Computed values

Formula, Space group, Functional, Result
orthorhombic K4H3Cl, Cmmm, r²SCAN+rVV10, shortest K–H bond length 2.81 Å; shortest K–Cl bond length 3.02 Å
monoclinic NpH2F4, P2/m, r²SCAN+rVV10, average volume of neptunium atoms by Bader partitioning 15.7 Å³; average volume of hydrogen atoms by Bader partitioning 9.1 Å³; average volume of fluorine atoms by Bader partitioning 14.8 Å³
triclinic ZnMnSiO5, P-1, r²SCAN+U, Zn-site V_zz -8.40 ×10²¹ V/m²; Zn-site field-gradient asymmetry parameter 0.90; magnitude of e²qQ/h at the Zn site 24.8 MHz; highest nuclear quadrupole resonance frequency of zinc 6.66 MHz; Si-site V_zz -1.92 ×10²¹ V/m²; Si-site field-gradient asymmetry parameter 0.45
rhombohedral FrTlBr2, R-3m, r²SCAN+rVV10, average Bader charge of Fr 0.84 e; average Bader charge of Tl 0.68 e; average Bader charge of Br -0.76 e
tetragonal TaNi12Si3, P4/mmm, r2SCAN, real permittivity ε′ at 633 nm -8.8; imaginary dielectric function ε_2(633 nm) 34
C13H18BrNO2S, P-1, r²SCAN+rVV10, n(C 2p) per atom summed over filled states 2.9; band center ε_2p − E_VBM of occupied C states -4.10 eV; n(H 1s) per atom summed over filled states 0.7; band center ε_1s − E_VBM of occupied H states -4.65 eV; n(O 2p) per atom summed over filled states 4.8; band center ε_2p − E_VBM of occupied O states -3.15 eV
monoclinic Ca3Ni2As4, C2/m, r2SCAN, bare conduction-electron plasma energy E_p 2.71 eV; lowest of the three principal unscreened plasma energies 1.48 eV; lowest-energy plasmon 15.10 eV; solar absorptivity of the opaque material 56 %; T_vis of a 10 nm film 31 %; width of the hyperbolic region 0.23 eV
cubic Ra2ScPuO6, Fm-3m, r²SCAN+U, energy above the convex hull 0.0 meV/atom; mass density 8.86 g/cm3
hexagonal InTi4N3, P63/mmc, r2SCAN, lightness in the CIE L*a*b* color space 83; a* (CIELAB colour) 0.00; b* 10; CIELAB chroma C* 10
Ag6F5, C2/m, r2SCAN, shear modulus μ 15.4 GPa; Young's modulus of elasticity 43.3 GPa; transverse contraction ratio 0.41; mass density 7.79 g/cm3; modulus of hydrostatic compression 74.1 GPa; universal anisotropy index A^U 0.69
AlPO4, P21, r2SCAN, electron effective mass for density of states calculations 0.57 m_e; effective DOS N_c (T = 300 K) 1.1e+19 cm⁻³; spacing of the two lowest CBs 2.11 eV; effective mass (holes) 3.4 m_e; valence band DOS mass 7.5 m_e; valence band effective density of states N_v at room temperature 5.2e+20 cm⁻³
trigonal Y2H2Br3Cl, P3m1, r²SCAN+rVV10, average volume of yttrium atoms by Bader partitioning 13.7 Å³; average volume of hydrogen atoms by Bader partitioning 7.5 Å³; average volume of bromine atoms by Bader partitioning 33.1 Å³; average volume of chlorine atoms by Bader partitioning 29.3 Å³
orthorhombic BaAc3Fe4O12, Amm2, r²SCAN+U, magnetization M 0.0 μ_B/atom
C14 Laves phase CaCd2, -, r2SCAN, average Bader charge of Ca 1.33 e; average Bader charge of Cd -0.66 e
tetragonal Hf5Co2Pt, I4/mcm, r2SCAN, interband ε_2 at 3 eV 15; interband ε_2 at 5 eV 10
tetragonal ScPd4Au3, I4/mmm, r2SCAN, K_0 160 GPa